Computed values

## (0 0 1) V4Rh surface in C2/m, #12, 10.5 Å film
DFT (r2SCAN) results
mean nearest-neighbour distance: 2.460 Å
slab thickness between the outermost nuclei: 9.571 Å
min. internuclear distance: 2.385 Å

## InCuFe2Se4 in I-42m, Hg substituting for In, 1 in 4
r²SCAN+rVV10 results
remark: doubtful
net spin magnetic moment per cell: 0.000 μB
largest on-site spin moment: 3.354 μB

## Ta4GaAlC2 in P-6m2, #187
DFT-PBEsol results
remark: without LO-TO splitting
highest-frequency Γ mode without LO–TO splitting: 684 cm^-1

## Fe3Pt2, (001) film, about 9 Å thick ({100} on the underlying cubic axes), with Ru for the outermost Fe
vdW-DF-cx+SOC results
D(E) averaged from about 0.2 eV below to about 0.2 eV above EF: 1.436 states/eV per atom
largest on-site spin moment: 2.824 μB
largest orbital moment magnitude on any atom: 0.095 μB

## Pd4Ag2Au in C2, #5
DFT (r2SCAN) results
volume: 15.9 Å^3/atom

## Mg2CdZnO4 in Pm, #6, v_Cd (q = 0) center (site 2 of 2), 32-atom cell, from the pure elements
DFT (r2SCAN) results
E_f: 5.34 eV

## stannite-type Ag2ZnSnS4, W_Sn center, 1 in 4
DFT-PBEsol results
remark: doubtful: the moment doesn't fit the electron count, so bands are partly filled on this k-mesh
net spin magnetic moment per cell: 1.242 μB
largest on-site spin moment: 0.597 μB

## (11-20) MgZn2N2 surface in P-3m1, #164, 5.0 Å film
hybrid DFT (HSE06) results
theoretical E_gap: 0.74 eV

## Au2Cu in Pnma, (010) surface, 6.0 Å film
DFT-PBEsol results
remark: doubtful
D(E) averaged from about 0.2 eV below to about 0.2 eV above EF: 0.332 states/eV per atom

## HfGe2SiO8 in C2/m, Sb substituting for Ge, 1 in 4
mTASK results
theoretical widest band gap in the vicinity of the Fermi level: 2.693 eV
theoretical HOMO-LUMO gap: 0.000 eV

## HfZrC in P3m1, (11-20) surface, 8.2 Å film
DFT (r2SCAN) results
mean nearest-neighbour distance: 2.191 Å
slab thickness between the outermost nuclei: 6.523 Å
min. internuclear distance: 2.116 Å

## Cu2ZnSiSe4 in Pmn2_1, #31, Sb_Si center, 1 in 4
HLE16 results
net spin magnetic moment per cell: 1 μB
largest on-site spin moment: 0.161 μB

## MoRu3 in Cmcm, #63
HISS results
theoretical E_gap: 0.00 eV

## InGaS2 in C2/c, (010) surface, 11.9 Å film
DFT (r2SCAN) results
EA: 5.27 eV

## Ca2GeS4 in Ama2, #40
hybrid DFT (HSE06) results
theoretical widest band gap in the vicinity of the Fermi level: 3.619 eV
theoretical HOMO-LUMO gap: 3.619 eV

## Ba2TaNbO6 in Fm-3m, Fe substituting for Ta, 1 in 4
DFT (r2SCAN) results
substitution energy: 1.75 eV

## BeZn6S4Te3 in Cm, #8, v_Zn (q = 0) center (site 2 of 6), 28-atom cell, from the pure elements
DFT (r2SCAN) results
E_f: 2.64 eV

## (1 0 0) Fe2Ni5 surface in C2/c, #15, 10.9 Å film
DFT-PBEsol results
magnetic moment per atom: 1.26 μ_B/atom

## Y5CS5 in C2/m
HSE12 results
D(E) averaged from about 0.4 eV below to about 0.4 eV above EF: 0.171 states/eV per atom

## KAuBr3, (100) film, about 11 Å thick (on the ordered crystal's own axes)
MS0 results
valence band maximum below the vacuum level: 5.30 eV

## η-Mn3N2 in I4/mmm, V substituting for Mn (5-fold site), 6.67% V
DFT (r2SCAN) results
remark: not the ground state; doubtful
D(E) averaged from about 0.4 eV below to about 0.4 eV above EF: 0.472 states/eV per atom
spin polarization around the Fermi energy: -3.05 %
net spin magnetic moment per cell: 46.19 μB
largest on-site spin moment: 3.282 μB

## Fe5CoGe6 in P2/m, #10, v_Ge (q = 0) center (next to 2 Co and 4 Fe), 24-atom cell
r²SCAN+rVV10 results
D(E) averaged from about 0.4 eV below to about 0.4 eV above EF: 0.592 states/eV per atom
spin polarization around the Fermi energy: -16.51 %
net spin magnetic moment per cell: 24.16 μB
largest on-site spin moment: 2.478 μB

## (11-20) MnFe2Ni surface in R-3m, #166, 3.6 Å film
HISS results
theoretical E_gap: 0.00 eV

## TaRhNiCu in I-4m2, #119
SevenNet-l3i5 (machine-learned potential) results
bulk elastic modulus: 180 GPa

## (11-20) CoCu2 surface in P-6m2, #187, 3.7 Å film
hybrid DFT (HSE06) results
magnetic moment per atom: 0.72 μ_B/atom

## MoW2Mn6Si3 in C2/m, #12
PET-OMat-S (machine-learned potential) results
G_VRH: 123.2 GPa
Young's modulus E in the Hill approximation: 320.3 GPa
maximum zone-centre vibrational frequency of the computational cell: 343.5 cm^-1
ΔE_mix vs. P4/mmm WMn2Si and P4/mmm MoMn2Si: 0.596 meV/atom
isotropic Poisson ratio (VRH): 0.300
longitudinal sound speed in the polycrystalline material: 6.578 km/s

## In3Te4 in R-3m, #166, Ge_In center (site 1 of 2), 1 in 12
rVV10 results
D(E) averaged from about 0.4 eV below to about 0.4 eV above EF: 0.329 states/eV per atom

## Y8Si3Te3Se in R-3m, #166, v_Te (q = 0) center, 30-atom cell, from the pure elements
DFT (r2SCAN) results
E_f: 4.18 eV

## TiGeTe6 in C2/m, sheet, 1 layer
HSEsol+SOC results
theoretical minimum direct band gap: 0.684 eV

## SnWMoS6, Sn_S (q = 0) center (next to 2 Mo and 1 W) in a sheet, 27-atom cell
hybrid DFT (HSE06) results
theoretical widest band gap in the vicinity of the Fermi level: 0.253 eV
theoretical HOMO-LUMO gap: 0.000 eV

## MoRu2, (0001)-oriented film, about 13 Å thick, with Fe for the outermost Ru
HSE12s results
theoretical E_gap: 0.00 eV

## (0 1 0) Pb5Sn2S7 surface in P-1, #2, 13.0 Å film
SOGGA results
remark: doubtful: it includes the strain energy of another functional's geometry
surface formation energy: 0.31 J/m^2